crystal & symmetry & method & remark & formation energy [eV per atom] \\
\hline
PbCdS2 & R-3m, #166 & DFT (PBEsol) & - & -0.55 \\
MgHg4Se5 & I-4 & r2SCAN+D4 & doubtful: it includes the strain energy of another functional's geometry & -0.47 \\